Computed values

CsKNa2Se2 [P4mm] was studied in DD-RSH-CAM, where its theoretical lowest direct band-gap energy E_dir equals 3.734 eV.
Within hybrid DFT (HSE06), AgGa3As2Te2 [P-4m2] is found to have a theoretical lowest direct band-gap energy E_dir of 0.674 eV.